First-principles data

According to r2SCAN+rVV10 shifted to the HSE06 gap, RbK2NaI4 (P2/m, No. 10) has a direct absorption onset at α = 1 μm⁻¹ of 4.78 eV, a calculated blueshift of the absorption onset from the bandgap of 0.02 eV, a direct absorption onset at α = 10 μm⁻¹ of 5.64 eV, an α at 589 nm (direct transitions only) of 0.00 per μm and an ideal solar cell efficiency for a 0.5 μm thick absorber with direct absorption only of 0.0 %. At the r2SCAN+rVV10 shifted to the HSE06 gap level, Sr4PBr5 (C2/m, No. 12) shows a direct absorption onset at α = 1 μm⁻¹ of 2.81 eV, a calculated blueshift of the absorption onset from the bandgap of 0.02 eV, a direct absorption onset at α = 10 μm⁻¹ of 3.56 eV, an α at 589 nm (direct transitions only) of 0.00 per μm and an ideal solar cell efficiency for a 0.5 μm thick absorber with direct absorption only of 6.6 %.